am-InGaZnO₄, Zn atom (neighbours O at 1.86, 1.88 and 1.91 Å; nearest metal Zn at 2.74 Å; 2.52 Å from the defect) at an O vacancy (charge +2; the missing O was bonded to 1 In, 1 Ga and 2 Zn; nearest metals Zn at 1.9 Å, Ga at 2.1 Å, Zn at 2.5 Å, In at 3.0 Å and Ga at 3.1 Å) by r²SCAN (remark: not checked against measurements; a learned potential made the glass; without the cell's charged background, about 0.2 eV higher per unit of positive charge; with the core hole its sign may differ) -> initial-state Zn 1s binding energy relative to the average for zinc in the defect-free film 1.31 eV, initial-state contribution to the Zn 1s binding energy shift, referenced to the same atom with no defect present 0.85 eV
amorphous In-Ga-Zn oxide (In:Ga:Zn = 1:3:6), Zn atom (bonded to 4 O; 3.52 Å from the defect) at an O vacancy (charge 0; the missing O was bonded to 2 Ga and 2 Zn; nearest metals Ga at 1.4 Å, Ga at 1.6 Å, Zn at 2.1 Å, Zn at 2.5 Å and Zn at 3.3 Å) by r²SCAN (remark: not checked against measurements; a learned potential made the glass; with the core hole its sign may differ) -> initial-state Zn 1s binding energy relative to the average for zinc in the defect-free film -0.80 eV, initial-state contribution to the Zn 1s binding energy shift, referenced to the same atom with no defect present 0.05 eV
a-InGaZnO (In:Ga:Zn = 1:1:2), Zn atom (neighbours O at 1.93, 1.93, 1.98 and 2.11 Å; nearest metal Zn at 2.81 Å), pristine structure from quench run 2 by r²SCAN (remark: not checked against measurements; a learned potential made the glass) -> initial-state Zn 1s binding energy relative to the average for zinc in the defect-free film 0.05 eV
a-GaZnO (Ga:Zn = 1:5), Zn atom (bonded to 4 O; 3.76 Å from the defect) at an O vacancy holding one H (charge +1; as H on metal; the missing O was bonded to 4 Zn; nearest metals Zn at 1.8 Å, Zn at 1.9 Å, Zn at 1.9 Å, Zn at 2.7 Å and Ga at 3.8 Å) by r²SCAN (remark: not checked against measurements; a learned potential made the glass; without the cell's charged background, about 0.2 eV higher per unit of positive charge; with the core hole its sign may differ) -> initial-state Zn 1s binding energy relative to the average for zinc in the defect-free film 0.01 eV, initial-state contribution to the Zn 1s binding energy shift, referenced to the same atom with no defect present 0.06 eV
a-InZnO (In:Zn = 1:3), Zn atom (bonded to 4 O; 3.18 Å from the defect) at an O vacancy holding two H (charge +2; as one H on metal and a hydroxyl; the missing O was bonded to 1 In and 3 Zn; nearest metals Zn at 2.0 Å, Zn at 2.3 Å, Zn at 2.4 Å, In at 2.4 Å and Zn at 3.2 Å) by r²SCAN (remark: not checked against measurements; a learned potential made the glass; without the cell's charged background, about 0.2 eV higher per unit of positive charge; with the core hole its sign may differ) -> initial-state Zn 1s binding energy relative to the average for zinc in the defect-free film 0.48 eV, initial-state contribution to the Zn 1s binding energy shift, referenced to the same atom with no defect present 0.07 eV